Computed values

When Zr4Zn6AlSn5 (space group Fmmm) is calculated with PBEsol (remark: doubtful), the energy of mixing from Zr2Zn3Al3 and Zr2Zn3Sn3 in the Pmmm structure is -3.577 meV/atom.